Computed values

OsRuAs4 (P2/m, No. 10)
functional: DFT (r2SCAN)
lowest zone-center optical phonon frequency (negative if imaginary): 137.9 cm⁻¹
κl,avg (300 K): 28.87 W/m·K
isotopically pure lattice thermal conductivity κ_pure at room temperature, averaged over x, y and z: 30.38 W/m·K

La6In2NO (Fm-3m, No. 225)
functional: DFT (r2SCAN)
shear modulus (VRH average): 42.80 GPa
polycrystalline Young's modulus (Hill): 106.5 GPa
elastic stiffness constant C11: 129.8 GPa
elastic stiffness constant C12: 39.35 GPa
elastic stiffness constant C44: 41.26 GPa
Poisson's ratio (Hill): 0.244

Cu2CdSiSSe3 (Cm, No. 8)
functional: DFT-LDA
V/N: 21 A^3/atom

LaPt4Ag (P-6m2, No. 187)
functional: r2SCAN+SOC
electronic DOS in a window of about ±0.2 eV centered on the Fermi energy: 0.639 states/eV per atom

Ba2CN2BrCl (Cm, No. 8)
functional: WC
computed electronic band gap: 4.0 eV

trigonal AgC2N3 (P3121), +3% uniaxial strain along [1-100], other dimensions held
functional: hybrid DFT (HSE06)
computed electronic band gap: 4.6 eV

GaP (Cmc21)
functional: hybrid DFT (HSE06)
computed electronic band gap: 2.2 eV
lab value: GaP (phase not stated): band gap = 2.3 eV (rounded value)

KGeO6I (P312), -1.2% uniaxial strain along [1-100]
functional: DFT (PBEsol)
strain energy per atom: 0.965 meV atom⁻¹
uniaxial stress σ (positive in tension): -1.735 GPa